With DFT-r2SCAN, we obtain for a Zn atom (bonded to 4 O; to 5 O without the defect; 3.05 Å from the defect) at an O vacancy (charge +2; the missing O was bonded to 1 In, 2 Ga and 1 Zn; nearest metals Ga at 2.1 Å, Ga at 2.3 Å, In at 2.7 Å, Ga at 3.0 Å and Zn at 3.0 Å) in In-Ga-Zn oxide (amorphous, 2:1:1 metal atomic ratio) (remark: not checked against measurements; a learned potential made the glass; includes a lasting rearrangement of the glass; without the cell's charged background, about 0.2 eV higher per unit of positive charge; with the core hole its sign may differ) an initial-state Zn 1s core-level shift (CLS) from the mean Zn binding energy in the defect-free film of -0.07 eV and a Zn 1s BE shift (initial state only, same atom, defective minus pristine) of -0.09 eV.
With DFT-r2SCAN, we obtain for a Zn atom (bonded to 4 O; 3.77 Å from the defect) at interstitial H (charge +1; as a hydroxyl; nearest metals Zn at 2.5 Å, Ga at 2.5 Å, Zn at 2.5 Å, Zn at 2.6 Å and Zn at 2.7 Å) in amorphous Ga-Zn-O with Ga:Zn = 1:5 (remark: not checked against measurements; a learned potential made the glass; without the cell's charged background, about 0.2 eV higher per unit of positive charge; with the core hole its sign may differ) an initial-state Zn 1s core-level shift (CLS) from the mean Zn binding energy in the defect-free film of 0.28 eV and a Zn 1s BE shift (initial state only, same atom, defective minus pristine) of -0.01 eV.
Calculations on a Zn atom (bonded to 4 O; 2.52 Å from the defect) at interstitial H (charge -1; as H on metal; nearest metals Zn at 1.6 Å, Zn at 1.7 Å, Zn at 2.4 Å, Zn at 2.5 Å and In at 3.1 Å) in amorphous In-Zn oxide (In:Zn = 1:5) with DFT-r2SCAN (remark: not checked against measurements; a learned potential made the glass; usually not the lowest form at this charge; without the cell's charged background, about 0.2 eV higher per unit of positive charge; with the core hole its sign may differ) yield an initial-state Zn 1s core-level shift (CLS) from the mean Zn binding energy in the defect-free film of -0.04 eV and a Zn 1s BE shift (initial state only, same atom, defective minus pristine) of -0.13 eV.
Calculations on a Zn atom (bonded to 5 O; 3.92 Å from the defect) at an O vacancy holding one H (charge +1; as H on metal; the missing O was bonded to 1 Ga and 2 Zn; nearest metals Ga at 1.7 Å, Zn at 2.0 Å, Zn at 2.1 Å, Ga at 3.0 Å and Zn at 3.4 Å) in amorphous Ga-Zn-O with Ga:Zn = 1:2 with DFT-r2SCAN (remark: not checked against measurements; a learned potential made the glass; without the cell's charged background, about 0.2 eV higher per unit of positive charge; with the core hole its sign may differ) yield an initial-state Zn 1s core-level shift (CLS) from the mean Zn binding energy in the defect-free film of 0.15 eV and a Zn 1s BE shift (initial state only, same atom, defective minus pristine) of 0.10 eV.
Calculations on a Zn atom (bonded to 4 O; 3.40 Å from the defect) at an O vacancy holding one H (charge +1; as H on metal; the missing O was bonded to 1 In and 3 Zn; nearest metals In at 1.8 Å, Zn at 2.1 Å, Zn at 2.2 Å, Zn at 2.2 Å and In at 3.3 Å) in amorphous In-Zn-O with In:Zn = 1:3 with DFT-r2SCAN (remark: not checked against measurements; a learned potential made the glass; without the cell's charged background, about 0.2 eV higher per unit of positive charge; with the core hole its sign may differ) yield an initial-state Zn 1s core-level shift (CLS) from the mean Zn binding energy in the defect-free film of -0.01 eV and a Zn 1s BE shift (initial state only, same atom, defective minus pristine) of 0.16 eV.
With DFT-r2SCAN, we obtain for a Zn atom (bonded to 4 O; 3.96 Å from the defect) at an O vacancy (charge 0; the missing O was bonded to 4 In; nearest metals In at 1.8 Å, In at 1.9 Å, In at 1.9 Å, In at 3.6 Å and In at 3.7 Å) in In-Ga-Zn oxide (amorphous, 5:1:3 metal atomic ratio) (remark: not checked against measurements; a learned potential made the glass; with the core hole its sign may differ) an initial-state Zn 1s core-level shift (CLS) from the mean Zn binding energy in the defect-free film of 0.11 eV and a Zn 1s BE shift (initial state only, same atom, defective minus pristine) of -0.04 eV.
Calculations on a Zn atom (bonded to 4 O; 2.33 Å from the defect) at interstitial H (charge +1; as a hydroxyl; nearest metals Ga at 2.3 Å, Zn at 2.3 Å, Zn at 2.7 Å, Ga at 2.8 Å and In at 3.0 Å) in low-density amorphous structure of InGaZnO$_4$ at 5.53 grams per cubic centimetre with DFT-r2SCAN (remark: not checked against measurements; a learned potential made the glass; without the cell's charged background, about 0.2 eV higher per unit of positive charge; with the core hole its sign may differ) yield an initial-state Zn 1s core-level shift (CLS) from the mean Zn binding energy in the defect-free film of 0.39 eV and a Zn 1s BE shift (initial state only, same atom, defective minus pristine) of 0.01 eV.
Calculations on a Zn atom (bonded to 4 O; 4.00 Å from the defect) at an O vacancy with one H 2.3 Å away (charge -1; as H on metal; the missing O was bonded to 2 Ga and 1 Zn; the metals nearest to the vacant site are Zn at 1.2 Å, Ga at 1.7 Å, Ga at 2.5 Å, Ga at 3.0 Å and Ga at 3.1 Å) in amorphous Ga-Zn oxide (Ga:Zn = 2:1) with DFT-r2SCAN (remark: not checked against measurements; a learned potential made the glass; metals trap two of the electrons; without the cell's charged background, about 0.2 eV higher per unit of positive charge; with the core hole its sign may differ) yield an initial-state Zn 1s core-level shift (CLS) from the mean Zn binding energy in the defect-free film of 0.53 eV and a Zn 1s BE shift (initial state only, same atom, defective minus pristine) of 0.10 eV.
Calculations on a Zn atom (bonded to 4 O; 2.46 Å from the defect) at interstitial H (charge -1; as a hydroxyl; nearest metals Ga at 2.3 Å, Zn at 2.5 Å, In at 2.6 Å, In at 2.8 Å and Zn at 2.8 Å) in In-Ga-Zn oxide (amorphous, 3:1:2 metal atomic ratio) with DFT-r2SCAN (remark: not checked against measurements; a learned potential made the glass; it may ionize in a larger cell; metals trap two of the electrons, and in HSE06 such forms are almost never as stable as charge +1; without the cell's charged background, about 0.2 eV higher per unit of positive charge; with the core hole its sign may differ) yield an initial-state Zn 1s core-level shift (CLS) from the mean Zn binding energy in the defect-free film of 0.06 eV and a Zn 1s BE shift (initial state only, same atom, defective minus pristine) of 0.28 eV.
Calculations on a Zn atom (neighbours O at 1.94, 1.96, 1.96 and 1.96 Å; nearest metal Ga at 3.11 Å; 3.59 Å from the defect) at an O vacancy (charge +2; the missing O was bonded to 2 Ga and 1 Zn; nearest metals Ga at 2.0 Å, Ga at 2.1 Å, Zn at 2.1 Å, Ga at 2.2 Å and Ga at 3.2 Å) in amorphous Ga-Zn-O with Ga:Zn = 1:1 with DFT-r2SCAN (remark: not checked against measurements; a learned potential made the glass; includes a lasting rearrangement of the glass; without the cell's charged background, about 0.2 eV higher per unit of positive charge; with the core hole its sign may differ) yield an initial-state Zn 1s core-level shift (CLS) from the mean Zn binding energy in the defect-free film of -0.69 eV and a Zn 1s BE shift (initial state only, same atom, defective minus pristine) of -0.59 eV.
Calculations on a Zn atom (bonded to 3 O and 1 H; to 4 O without the defect; 1.84 Å from the defect) at an O vacancy holding two H (charge 0; as two H on metals; the missing O was bonded to 1 In, 1 Ga and 2 Zn; nearest metals Ga at 1.8 Å, Zn at 2.1 Å, In at 2.4 Å, Zn at 2.6 Å and Ga at 3.3 Å) in In-Ga-Zn oxide (amorphous, 1:1:4 metal atomic ratio) with DFT-r2SCAN (remark: not checked against measurements; a learned potential made the glass; with the core hole its sign may differ) yield an initial-state Zn 1s core-level shift (CLS) from the mean Zn binding energy in the defect-free film of 0.76 eV and a Zn 1s BE shift (initial state only, same atom, defective minus pristine) of 0.72 eV.
Calculations on a Zn atom (bonded to 4 O; 2.19 Å from the defect) at an O vacancy holding one H (charge +1; as H on metal; the missing O was bonded to 4 Zn; nearest metals Zn at 1.9 Å, Zn at 1.9 Å, Zn at 1.9 Å, Zn at 2.2 Å and Ga at 3.4 Å) in In-Ga-Zn oxide (amorphous, 5:1:6 metal atomic ratio) with DFT-r2SCAN (remark: not checked against measurements; a learned potential made the glass; without the cell's charged background, about 0.2 eV higher per unit of positive charge; with the core hole its sign may differ) yield an initial-state Zn 1s core-level shift (CLS) from the mean Zn binding energy in the defect-free film of 0.20 eV and a Zn 1s BE shift (initial state only, same atom, defective minus pristine) of 0.51 eV.
With DFT-r2SCAN, we obtain for a Zn atom (bonded to 4 O; 2.29 Å from the defect) at an O vacancy (charge +2; the missing O was bonded to 1 In and 2 Zn; nearest metals In at 2.2 Å, Zn at 2.3 Å, Zn at 2.5 Å, In at 3.2 Å and In at 3.7 Å) in amorphous In-Zn-O with In:Zn = 5:1 (remark: not checked against measurements; a learned potential made the glass; without the cell's charged background, about 0.2 eV higher per unit of positive charge; with the core hole its sign may differ) an initial-state Zn 1s core-level shift (CLS) from the mean Zn binding energy in the defect-free film of 0.49 eV and a Zn 1s BE shift (initial state only, same atom, defective minus pristine) of 0.46 eV.
Calculations on a Zn atom (bonded to 4 O; 2.80 Å from the defect) at an O vacancy (charge 0; the missing O was bonded to 1 In, 2 Ga and 1 Zn; nearest metals In at 1.6 Å, Ga at 1.7 Å, Ga at 2.3 Å, Zn at 2.8 Å and Ga at 3.4 Å) in amorphous In-Ga-Zn oxide (In:Ga:Zn = 2:3:1) with DFT-r2SCAN (remark: not checked against measurements; a learned potential made the glass; with the core hole its sign may differ) yield an initial-state Zn 1s core-level shift (CLS) from the mean Zn binding energy in the defect-free film of 0.24 eV and a Zn 1s BE shift (initial state only, same atom, defective minus pristine) of 0.22 eV.
Calculations on a Zn atom (neighbours O at 1.98, 2.04, 2.05 and 2.07 Å; nearest metal Ga at 2.86 Å; 2.27 Å from the defect) at an O vacancy (charge +2; the missing O was bonded to 1 In, 1 Ga and 2 Zn; nearest metals Zn at 2.1 Å, Zn at 2.3 Å, In at 2.4 Å, Ga at 2.4 Å and Zn at 3.3 Å) in In-Ga-Zn oxide (amorphous, 2:1:3 metal atomic ratio) with DFT-r2SCAN (remark: not checked against measurements; a learned potential made the glass; without the cell's charged background, about 0.2 eV higher per unit of positive charge; with the core hole its sign may differ) yield an initial-state Zn 1s core-level shift (CLS) from the mean Zn binding energy in the defect-free film of 0.71 eV and a Zn 1s BE shift (initial state only, same atom, defective minus pristine) of 0.99 eV.
With DFT-r2SCAN, we obtain for a Zn atom (bonded to 4 O; 2.64 Å from the defect) at interstitial H (charge +1; as a hydroxyl; nearest metals Ga at 2.3 Å, Ga at 2.4 Å, Ga at 2.6 Å, Zn at 2.6 Å and Ga at 3.1 Å) in amorphous Ga-Zn-O with Ga:Zn = 5:1 (remark: not checked against measurements; a learned potential made the glass; without the cell's charged background, about 0.2 eV higher per unit of positive charge; with the core hole its sign may differ) an initial-state Zn 1s core-level shift (CLS) from the mean Zn binding energy in the defect-free film of 0.64 eV and a Zn 1s BE shift (initial state only, same atom, defective minus pristine) of 0.24 eV.
With DFT-r2SCAN, we obtain for a Zn atom (bonded to 5 O; 3.62 Å from the defect) at an O vacancy (charge 0; the missing O was bonded to 1 In and 2 Ga; nearest metals Ga at 1.6 Å, Ga at 1.6 Å, In at 2.9 Å, Ga at 3.1 Å and Zn at 3.1 Å) in In-Ga-Zn oxide (amorphous, 1:2:1 metal atomic ratio) (remark: not checked against measurements; a learned potential made the glass; with the core hole its sign may differ) an initial-state Zn 1s core-level shift (CLS) from the mean Zn binding energy in the defect-free film of -0.57 eV and a Zn 1s BE shift (initial state only, same atom, defective minus pristine) of -0.27 eV.
Calculations on a Zn atom (bonded to 4 O; 2.64 Å from the defect) at an O vacancy holding one H (charge -1; as H on metal; the missing O was bonded to 2 Ga and 1 Zn; nearest metals Ga at 1.5 Å, Ga at 1.5 Å, Zn at 2.1 Å, Zn at 3.5 Å and Zn at 3.6 Å) in In-Ga-Zn oxide (amorphous, 1:4:1 metal atomic ratio) with DFT-r2SCAN (remark: not checked against measurements; a learned potential made the glass; metals trap two of the electrons, and in HSE06 such forms are almost never as stable as charge +1; without the cell's charged background, about 0.2 eV higher per unit of positive charge; with the core hole its sign may differ) yield an initial-state Zn 1s core-level shift (CLS) from the mean Zn binding energy in the defect-free film of 0.03 eV and a Zn 1s BE shift (initial state only, same atom, defective minus pristine) of -0.19 eV.
With DFT-r2SCAN, we obtain for a Zn atom (bonded to 3 O and 1 H; to 4 O without the defect; 1.65 Å from the defect) at an O vacancy with one H 2.9 Å away (charge -1; as H on metal; the missing O was bonded to 1 Ga and 2 Zn; the metals nearest to the vacant site are Ga at 1.5 Å, Zn at 1.7 Å, Zn at 1.8 Å, Zn at 2.7 Å and Ga at 3.3 Å) in amorphous In-Ga-Zn oxide (In:Ga:Zn = 1:3:6) (remark: not checked against measurements; a learned potential made the glass; metals trap two of the electrons, and in HSE06 such forms are almost never as stable as charge +1; without the cell's charged background, about 0.2 eV higher per unit of positive charge; with the core hole its sign may differ) an initial-state Zn 1s core-level shift (CLS) from the mean Zn binding energy in the defect-free film of 0.85 eV and a Zn 1s BE shift (initial state only, same atom, defective minus pristine) of 0.48 eV.
With DFT-r2SCAN, we obtain for a Zn atom (bonded to 5 O; to 4 O without the defect; 2.43 Å from the defect) at interstitial H (charge -1; as a hydroxyl; nearest metals Zn at 2.4 Å, Zn at 2.5 Å, Zn at 2.8 Å, Zn at 2.8 Å and Zn at 2.8 Å) in amorphous In-Zn-O with In:Zn = 1:1 (remark: not checked against measurements; a learned potential made the glass; it may ionize in a larger cell; metals trap two of the electrons, and in HSE06 such forms are almost never as stable as charge +1; without the cell's charged background, about 0.2 eV higher per unit of positive charge; with the core hole its sign may differ) an initial-state Zn 1s core-level shift (CLS) from the mean Zn binding energy in the defect-free film of -0.05 eV and a Zn 1s BE shift (initial state only, same atom, defective minus pristine) of -0.16 eV.
Calculations on a Zn atom (bonded to 4 O; 3.72 Å from the defect) at an O vacancy (charge +2; the missing O was bonded to 1 Ga and 3 Zn; nearest metals Zn at 2.2 Å, Zn at 2.3 Å, Zn at 2.3 Å, Ga at 2.7 Å and Zn at 3.2 Å) in amorphous In-Ga-Zn oxide (In:Ga:Zn = 1:1:2) with DFT-r2SCAN (remark: not checked against measurements; a learned potential made the glass; without the cell's charged background, about 0.2 eV higher per unit of positive charge; with the core hole its sign may differ) yield an initial-state Zn 1s core-level shift (CLS) from the mean Zn binding energy in the defect-free film of -0.01 eV and a Zn 1s BE shift (initial state only, same atom, defective minus pristine) of -0.02 eV.
Calculations on a Zn atom (bonded to 4 O; 3.67 Å from the defect) at interstitial H (charge +1; as a hydroxyl; nearest metals Zn at 2.3 Å, In at 2.6 Å, In at 2.7 Å, In at 2.7 Å and In at 2.8 Å) in amorphous In-Zn-O with In:Zn = 2:1 with DFT-r2SCAN (remark: not checked against measurements; a learned potential made the glass; the structure isn't a minimum in HSE06; without the cell's charged background, about 0.2 eV higher per unit of positive charge; with the core hole its sign may differ) yield an initial-state Zn 1s core-level shift (CLS) from the mean Zn binding energy in the defect-free film of 0.21 eV and a Zn 1s BE shift (initial state only, same atom, defective minus pristine) of 0.19 eV.
Calculations on a Zn atom (neighbours O at 1.94, 2.02, 2.03, 2.06 and 2.29 Å; nearest metal Zn at 2.97 Å; 2.92 Å from the defect) at interstitial H (charge +1; as a hydroxyl; nearest metals Zn at 2.3 Å, Zn at 2.5 Å, In at 2.7 Å, In at 2.7 Å and In at 2.7 Å) in amorphous In-Zn-O with In:Zn = 1:2 with DFT-r2SCAN (remark: not checked against measurements; a learned potential made the glass; without the cell's charged background, about 0.2 eV higher per unit of positive charge; with the core hole its sign may differ) yield an initial-state Zn 1s core-level shift (CLS) from the mean Zn binding energy in the defect-free film of -0.25 eV and a Zn 1s BE shift (initial state only, same atom, defective minus pristine) of 0.31 eV.
Calculations on a Zn atom (bonded to 4 O; 3.93 Å from the defect) at an O vacancy with one H 2.2 Å away (charge -1; as H on metal; the missing O was bonded to 1 In and 3 Zn; the metals nearest to the vacant site are Zn at 1.5 Å, In at 1.9 Å, Zn at 2.4 Å, Zn at 2.5 Å and Zn at 3.7 Å) in In-Ga-Zn oxide (amorphous, 2:1:2 metal atomic ratio) with DFT-r2SCAN (remark: not checked against measurements; a learned potential made the glass; metals trap two of the electrons, and in HSE06 such forms are almost never as stable as charge +1; without the cell's charged background, about 0.2 eV higher per unit of positive charge; with the core hole its sign may differ) yield an initial-state Zn 1s core-level shift (CLS) from the mean Zn binding energy in the defect-free film of 0.16 eV and a Zn 1s BE shift (initial state only, same atom, defective minus pristine) of -0.09 eV.
Calculations on a Zn atom (bonded to 4 O; 3.51 Å from the defect) at interstitial H (charge +1; as a hydroxyl; nearest metals In at 2.6 Å, Ga at 2.7 Å, In at 2.7 Å, In at 2.9 Å and In at 3.0 Å) in In-Ga-Zn oxide (amorphous, 3:1:1 metal atomic ratio) with DFT-r2SCAN (remark: not checked against measurements; a learned potential made the glass; without the cell's charged background, about 0.2 eV higher per unit of positive charge; with the core hole its sign may differ) yield an initial-state Zn 1s core-level shift (CLS) from the mean Zn binding energy in the defect-free film of 0.30 eV and a Zn 1s BE shift (initial state only, same atom, defective minus pristine) of 0.10 eV.
With DFT-r2SCAN, we obtain for a Zn atom (bonded to 4 O; 3.86 Å from the defect) at an O vacancy holding one H (charge -1; as H on metal; the missing O was bonded to 3 In and 1 Zn; nearest metals In at 1.9 Å, Zn at 2.2 Å, In at 2.3 Å, In at 2.5 Å and Ga at 3.2 Å) in amorphous In-Ga-Zn oxide (In:Ga:Zn = 4:1:1) (remark: not checked against measurements; a learned potential made the glass; it may ionize in a larger cell; metals trap two of the electrons, and in HSE06 such forms are almost never as stable as charge +1; without the cell's charged background, about 0.2 eV higher per unit of positive charge; with the core hole its sign may differ) an initial-state Zn 1s core-level shift (CLS) from the mean Zn binding energy in the defect-free film of 0.10 eV and a Zn 1s BE shift (initial state only, same atom, defective minus pristine) of 0.11 eV.
Calculations on a Zn atom (with a share of the trapped electrons; neighbours O at 1.94, 2.04 and 2.21 Å; nearest metal Ga at 2.51 Å; 1.56 Å from the defect) at an O vacancy (charge 0; the missing O was bonded to 1 Ga and 3 Zn; nearest metals Zn at 1.6 Å, Ga at 1.7 Å, Zn at 2.3 Å, Zn at 2.5 Å and In at 3.2 Å) in In-Ga-Zn oxide (amorphous, 3:2:1 metal atomic ratio) with DFT-r2SCAN (remark: not checked against measurements; a learned potential made the glass; with the core hole its sign may differ) yield an initial-state Zn 1s core-level shift (CLS) from the mean Zn binding energy in the defect-free film of 0.61 eV and a Zn 1s BE shift (initial state only, same atom, defective minus pristine) of 1.11 eV.